Computed values

Calculations on outward diffusion of O at the Ir(111) surface (the most weakly bound atom of an adsorbed layer of 15.5 O atoms/nm² (9 per cell), with the others left on the surface, from its most stable site 2.15 to 4.3 Å deep to that up to 2.15 Å deep) with rev-vdW-DF2 (remark: not checked against measurements; a lower route may have been missed; the saddle leads to a state with a displaced host atom) yield an effective barrier for the overall process, ZPE not included of 2.44 eV, a ΔE_ZPE (transition state minus initial state) of -0.03 eV and a rate prefactor ν at 300 °C of 8.7e+12 s⁻¹.
With RPBE on rescaled rev-vdW-DF2 geometries, we obtain for the inward F diffusion step at the Ti5Si3(0001) surface terminated by Si and Ti (F coverage 2.1 atoms/nm², from the most stable surface site to the most stable subsurface site up to 2.15 Å deep) (remark: not checked against measurements; not fully relaxed) an effective barrier for the overall process, ZPE not included of 2.03 eV.
Calculations on O diffusing inward at the Si-terminated C49-TiSi2(021) surface (axes a < c < b, the most weakly bound atom of an adsorbed layer of 4.9 O atoms/nm² (4 per cell), with the others left on the surface, from its most stable site on the surface to that up to 2.37 Å deep) with r²SCAN+rVV10 on rescaled rev-vdW-DF2 geometries (remark: not checked against measurements; the real surface would probably be partly covered by its own adatoms) yield an effective barrier for the overall process, ZPE not included of 2.35 eV.
With r²SCAN+rVV10, we obtain for the ligand transfer F* + SiHCl(CH3)2 → Cl* + SiHF(CH3)2, which hands Cl to a top Cd atom (originally bonded to 7 F) on CdF2(111) (1.50 nm² cell) (remark: this method missed its lab check on barriers; a more strongly bound state lies off this path) a maximum energy climb along the path through desorption, from any state to a later one of 0.47 eV.
Calculations on outward phosphorus transport at the (110)-oriented niobium surface (1.6 P/nm², subsurface (2.15–4.3 Å) → surface, most stable sites) with rev-vdW-DF2 (remark: not checked against measurements) yield an effective barrier for the overall process, ZPE not included of 1.48 eV, a ΔE_ZPE (transition state minus initial state) of -0.02 eV and a rate prefactor ν at 300 °C of 7.1e+12 s⁻¹.
Calculations on F migration (inward) at IrSi(011) (Si termination) (axis setting b < a < c, 1.3 F atoms nm⁻², from the most stable adsorption site to that in the 0–2.15 Å depth window) with RPBE on rescaled rev-vdW-DF2 geometries (remark: not checked against measurements; the saddle leads to a state with a displaced host atom) yield an effective barrier for the overall process, ZPE not included of 5.79 eV.
With HSE06-D3(BJ)//r²SCAN+rVV10 with a CCSD(T) cluster correction, we obtain for the etch step (*C)3Si• + XeF2(g) → (*C)3SiF + XeF(g) (the dangling bond taking F from XeF2) on 4H-SiC(0001) slab whose top-layer Si atoms are each capped with a single H (lateral cell size: 0.98 nm²) (remark: this method missed its lab check on barriers; no saddle was found; on the hexagonally stacked one of this polytype's two terraces; semilocal DFT tends to lower or remove radicals' barriers) an overall activation barrier including desorption (largest uphill energy difference from any state to a later one) of 0.16 eV.
With BEEF-vdW on rescaled rev-vdW-DF2 geometries, we obtain for outward nitrogen transport at the (100)-oriented rhodium surface (nitrogen overlayer of 10.4 atoms/nm² (6 per cell), most loosely bound atom migrating from its most stable interstitial site in the top 2.15 Å to its most stable adsorption site, others left adsorbed) (remark: not checked against measurements; a whole plane shifted sideways, so it may depend on the slab's size; metastable, as a structure with one of the layer's atoms under the surface lies lower; a lower route may have been missed) an effective barrier for the overall process, ZPE not included of 0.40 eV.
Calculations on the ligand transfer F* + PCl3 → Cl* + PFCl2, which hands Cl to a top Zn atom (originally bonded to 4 F and 1 O) on fluorinated wz-ZnO(10-10), 11.9 F nm⁻² (in-plane supercell area: 1.34 nm2) with r²SCAN+rVV10 (remark: this method missed its lab check on barriers; a higher saddle may lie on the way; the barrier may be largely the molecule's release from another site; the product has a lower form; the surface is metastable, as it has a lower form) yield a maximum energy climb along the path through desorption, from any state to a later one of 0.75 eV.
Calculations on the ligand transfer F* + SiHCl(CH3)2 → Cl* + SiHF(CH3)2, which hands Cl to a top Hf atom (originally bonded to 6 F) on HfF4(100) (1.52 nm² cell) with rev-vdW-DF2//r²SCAN+rVV10 (remark: r2SCAN+rVV10 missed its lab check on barriers; a more strongly bound state lies off this path) yield a maximum energy climb along the path through desorption, from any state to a later one of 0.80 eV.
With r²SCAN+rVV10 on rescaled rev-vdW-DF2 geometries, we obtain for inward diffusion of N at the stepped Mo(321) surface (the most weakly bound atom of an adsorbed layer of 5.4 N atoms/nm² (3 per cell), with the others left on the surface, from its most stable site up to 2.15 Å deep to that 2.15 to 4.3 Å deep) (remark: not checked against measurements) an effective barrier for the overall process, ZPE not included of 1.74 eV.
Calculations on the etch step *NiBr + *Br → NiBr2(g) (the Ni is an adatom, and takes Br from the terrace) on NiAl(110) with a terrace Br coverage of 4.3 nm⁻² (in-plane supercell area: 0.92 nm2) with rev-vdW-DF2//r²SCAN+rVV10 (remark: not checked against measurements; the open-shell product is less sure) yield a maximum energy climb along the path through desorption, from any state to a later one of 3.11 eV.
Calculations on the ligand transfer F* + SiCl2(CH3)2 → Cl* + SiFCl(CH3)2, which hands Cl to a top Hf atom (originally bonded to 6 F) on a-HfOF2 (in-plane supercell area: 1.39 nm2) with HSE06-D3(BJ)//r²SCAN+rVV10 (remark: r2SCAN+rVV10 missed its lab check on barriers; a more strongly bound state lies off this path; one site of one small amorphous model; the barrier may be largely the molecule's release from another site) yield a maximum energy climb along the path through desorption, from any state to a later one of 1.06 eV.
With rev-vdW-DF2//r²SCAN+rVV10, we obtain for the etch step *AlF2 + *O + HF(g) + HF(g) → *AlF2-F + *O-H + HF(g) (HF splitting its H-F bond over AlF2 and O, with a second HF as the proton's relay) on alpha-Al2O3(0001) bearing 5.1 terminal F/nm² and 5.1 bridging F/nm² after fluorination (lateral cell size: 1.37 nm²) (remark: not checked against measurements; a barrierless path may exist; a better way to the gas may need less; a higher saddle may lie on the way; other bonds change too; the molecule first splits at other atoms; the saddle covers only a later part of the step) an overall activation barrier including desorption (largest uphill energy difference from any state to a later one) of 1.11 eV.
Calculations on the reaction O-H* + SiH2Cl2 → O-SiH2Cl* + HCl (first ligand exchange) on hydroxylated bixbyite In2O3(111), with 3.4 bridging OH per nm² (computational cell spanning 1.78 nm^2) with RPBE//r²SCAN+rVV10 (remark: r2SCAN+rVV10 missed its lab check on barriers; a higher saddle may lie on the way; other bonds change too; the saddle covers only part of the step) yield a largest energy rise from any state to any later state along the reaction coordinate, including product desorption of 0.74 eV.
Calculations on the reaction O-H* + ZrCl4 → O-ZrCl3* + HCl (first ligand exchange) on hydroxylated β-Ga2O3(010) with 5.8 terminal and 5.8 bridging OH/nm² (1.37 nm² simulation cell) with ωB97M-V//r²SCAN+rVV10 (remark: r2SCAN+rVV10 missed its lab check on barriers; other bonds change too; the path ends above the lowest product, and the step's own rise may be far lower) yield an overall barrier height, largest energy difference between any state and a later, higher one, counting desorption of 0.96 eV.